Computed values

r2SCAN run on CaZnOSe (Cmc21) finished: unsigned quadrupole coupling constant (QCC) of Zn = 20.1 MHz, highest zero-field quadrupole resonance frequency of the Zn nuclei = 5.82 MHz, EFG tensor eigenvalue V_zz for O = 5.66 ×10²¹ V/m², (V_xx − V_yy)/V_zz at the O site = 0.68, unsigned quadrupole coupling constant (QCC) of O = 3.50 MHz, highest zero-field quadrupole resonance frequency of the O nuclei = 0.977 MHz
r2SCAN run on Na2Mn2Se3 (C2/c) finished: hole effective mass at 7° from the c* axis = 1.6 m_0, hole effective mass at 7° from the a axis = 3.7 m_0, effective hole mass parallel to b = 9.3 m_0